Calculated properties

[r2SCAN] HfFe4Ge6 (I-42m, #121), (001) facet, t_film = 8.6 Å (remark: doubtful: the cells may be in different spin or electronic states, so their differences needn't come from the stated change): surface energy γ = 2.0 J/m2
[HSE06] TaCo (Cmcm, #63), (010) facet, t_film = 8.3 Å (remark: doubtful: it includes the strain energy of another functional's geometry): surface energy γ = 3.0 J/m2